CdO (cadmium monoxide) (space group Fm-3m), neutral Cdᵢ, supercell size: 32 atoms, chemical potential limit: O-rich | optB88-vdW | defect formation enthalpy ΔH_f: 6.57 eV